Simulation summary

| Compound | Space group | Case | Method | Result |
|---|---|---|---|---|
| Ga4AlB3P8 | Pmm2 | - | PET-OMat-S (machine-learned potential) | VRH shear modulus G 63.71 GPa; Young's modulus E in the Hill approximation 157.5 GPa; ν (Hill average) 0.236; Vickers hardness HV from an empirical formula 9.620 GPa; isotropic aggregate VP 7.207 km s⁻¹; vt (polycrystal) 4.236 km s⁻¹ |
| Cu4Hg2SnGeSe8 | Amm2, No. 38 | - | MACE-MPA-0 (machine-learned potential) | VRH shear modulus G 18.03 GPa; Young's modulus E in the Hill approximation 48.44 GPa; ν (Hill average) 0.343; isotropic aggregate VP 3.494 km s⁻¹; vt (polycrystal) 1.708 km s⁻¹; Debye characteristic temperature from elastic data 195.8 K |
| CaAuAs | P4/nmm, No. 129 | - | PET-OMAD-S (machine-learned potential) | VRH shear modulus G 27.84 GPa; Young's modulus E in the Hill approximation 72.88 GPa; energy relative to the P-6m2 phase 108.7 meV/atom; ν (Hill average) 0.309; isotropic aggregate VP 3.519 km s⁻¹; vt (polycrystal) 1.851 km s⁻¹ |
| LiTiRhPb | F-43m | on the lattice of LiZrRhPb | r²SCAN | VRH shear modulus G 30.62 GPa; Young's modulus E in the Hill approximation 82.10 GPa; second-order elastic constant C11 117.3 GPa; second-order elastic constant C12 70.03 GPa; second-order elastic constant C44 36.40 GPa |
| Cd6S5Se | R3m | - | Stillinger-Weber (force field) | VRH shear modulus G 39.60 GPa; Young's modulus E in the Hill approximation 97.31 GPa; second-order elastic constant C11 114.7 GPa; second-order elastic constant C12 34.44 GPa; second-order elastic constant C13 30.10 GPa; second-order elastic constant C33 119.1 GPa |
| In4GaPAs4 | Imm2, No. 44 | - | r²SCAN | VRH shear modulus G 32.61 GPa; Young's modulus E in the Hill approximation 83.13 GPa; ν (Hill average) 0.275; Vickers hardness HV from an empirical formula 4.925 GPa; isotropic aggregate VP 4.433 km s⁻¹ |
| AlGa3Sb2As2 | R3m, No. 160 | - | PBEsol | VRH shear modulus G 33.98 GPa; Young's modulus E in the Hill approximation 85.59 GPa; second-order elastic constant C11 109.4 GPa; second-order elastic constant C12 38.03 GPa; second-order elastic constant C13 29.74 GPa; second-order elastic constant C33 120.1 GPa |
| Sc3Zr2N4 | R-3m, No. 166 | - | PET-OMAD-S (machine-learned potential) | VRH shear modulus G 94.89 GPa; Young's modulus E in the Hill approximation 238.9 GPa; second-order elastic constant C11 330.9 GPa; second-order elastic constant C12 92.58 GPa; second-order elastic constant C13 85.91 GPa; second-order elastic constant C33 296.7 GPa |
| Ti3NbCoAl5 | P4mm, No. 99 | - | PET-OMat-S (machine-learned potential) | VRH shear modulus G 71.38 GPa; Young's modulus E in the Hill approximation 179.4 GPa; second-order elastic constant C11 223.1 GPa; second-order elastic constant C12 57.34 GPa; second-order elastic constant C13 95.59 GPa; second-order elastic constant C33 166.2 GPa |
| BaMgPb | P4/nmm | - | PET-OMat-S (machine-learned potential) | VRH shear modulus G 16.87 GPa; Young's modulus E in the Hill approximation 41.37 GPa; second-order elastic constant C11 56.16 GPa; second-order elastic constant C12 6.43 GPa; second-order elastic constant C13 16.07 GPa; second-order elastic constant C33 38.06 GPa |
| Sn3Si3C8 | R3m, No. 160 | - | MACE-MPA-0 (machine-learned potential) | VRH shear modulus G 66.97 GPa; Young's modulus E in the Hill approximation 177.8 GPa; second-order elastic constant C11 240.4 GPa; second-order elastic constant C12 137.8 GPa; second-order elastic constant C13 104.3 GPa; second-order elastic constant C33 390.9 GPa |
| Lu3Si7 | Cmmm, No. 65 | - | MACE-MPA-0 (machine-learned potential) | VRH shear modulus G 46.91 GPa; Young's modulus E in the Hill approximation 123.6 GPa; ν (Hill average) 0.318; isotropic aggregate VP 5.091 km s⁻¹; vt (polycrystal) 2.633 km s⁻¹; Debye characteristic temperature from elastic data 336.7 K |